Simulation summary

Q: What does r2SCAN, for its lowest face give for LuZr in P-6m2?
A: The surface energy is 1.38 J/m² and the workfunction ϕ is 3.60 eV.

Task: estimate the r2SCAN, for its lowest face result for Ti8C5 in R-3m.
Answer: surface energy 2.08 J/m² and workfunction ϕ 3.80 eV